DFT results

amorphous HfSiO₄, point defect Co_Si by DFT-HSE06 (remark: this method missed its lab check; a learned potential made the glass; only 3 of 6 sites gave a value; often inside a band) -> standard deviation over sites of the vertical charge transition level above the VBM, charge -2 to -3 0.34 eV
amorphous LaAlO₃, point defect Sn_Al by DFT-HSE06 (remark: this method missed its lab check; a learned potential made the glass) -> standard deviation over sites of the vertical charge transition level above the VBM, charge +1 to 0 0.36 eV, standard deviation over sites of the vertical charge transition level above the VBM, charge 0 to +1 0.30 eV, standard deviation over sites of the vertical charge transition level above the VBM, charge 0 to -1 0.29 eV, standard deviation over sites of the vertical charge transition level above the VBM, charge -1 to 0 0.19 eV
amorphous Si4O5N2, electrons trapped by the film itself by DFT-HSE06 (remark: this method missed its lab check in oxides; a learned potential made the glass; HSE06 spreads holes too much in silica; often inside a band) -> standard deviation over sites of the vertical charge transition level above the VBM, charge -1 to -2 0.89 eV
amorphous Si2N2O, V on Si's site by DFT-HSE06 (remark: this method missed its lab check in oxides; a learned potential made the glass; only 2 of 6 sites gave a value) -> standard deviation over sites of the vertical charge transition level above the VBM, charge 0 to +1 0.29 eV
amorphous ZnSnO3, interstitial F by DFT-HSE06 (remark: this method missed its lab check; a learned potential made the glass; only 3 of 6 sites gave a value) -> standard deviation over sites of the vertical charge transition level above the VBM, charge 0 to -1 0.20 eV
amorphous HfO₂, point defect Cd_Hf by DFT-HSE06 (remark: this method missed its lab check; a learned potential made the glass) -> standard deviation over sites of the vertical charge transition level above the VBM, charge -1 to -2 0.32 eV
amorphous Al₂SiO₅, point defect Ga_Al by DFT-HSE06 (remark: this method missed its lab check; a learned potential made the glass; HSE06 spreads holes too much in silica; often inside a band) -> standard deviation over sites of the vertical charge transition level above the VBM, charge -1 to -2 0.14 eV
amorphous Ga2O3, S on Ga's site by DFT-HSE06 (remark: this method missed its lab check; a learned potential made the glass; only 2 of 6 sites gave a value) -> standard deviation over sites of the vertical charge transition level above the VBM, charge +1 to +2 0.34 eV
amorphous Al₂O₃, point defect Na_Al by DFT-HSE06 (remark: this method missed its lab check; a learned potential made the glass) -> standard deviation over sites of the vertical charge transition level above the VBM, charge -1 to -2 0.32 eV
amorphous SiN₁.₃₃₃, point defect As_Si by DFT-HSE06 (remark: this method missed its lab check in oxides; a learned potential made the glass; only 2 of 6 sites gave a value) -> standard deviation over sites of the vertical charge transition level above the VBM, charge +1 to 0 0.25 eV
amorphous SiO₂, point defect Te_Si by DFT-HSE06 (remark: this method missed its lab check; a learned potential made the glass; HSE06 spreads holes too much in silica; often inside a band) -> standard deviation over sites of the vertical charge transition level above the VBM, charge 0 to -1 0.24 eV
amorphous CaMgSi₂O₆, point defect Cr_Mg by DFT-HSE06 (remark: this method missed its lab check; a learned potential made the glass; HSE06 spreads holes too much in silica; only 3 of 6 sites gave a value) -> standard deviation over sites of the vertical charge transition level above the VBM, charge +3 to +2 0.53 eV